Calculated properties

Q: What does r2SCAN on HSE06 geometries give for Fe on C's site in C [Fd-3m] (charge -1, spin 1/2, about C3v symmetry, nucleus: C with 4 C at 1.54 to 1.55 Å, 3.04 Å from the atom with the most spin, mean of 3 alike) (remark: in a test radical the isotropic part was over 25% off the all-electron value)?
A: The isotropic ¹³C hyperfine coupling constant is 5.83 MHz and the dipolar part of the ¹³C hyperfine interaction, (A∥ − A$_{iso}$)/2 is 0.71 MHz.

Task: estimate the DFT-HSE06 result for O vacancy decorated with 2 H atoms near the amorphous Al$_2$O$_3$/amorphous SiO$_2$ interface (at a depth of 1.7 Å in amorphous SiO$_2$ from interface 1) (remark: one site in one model; one charge is only metastable; this method missed its lab check).
Answer: (+2/+1) charge transition level above the VBM of amorphous Al$_2$O$_3$ 5.55 eV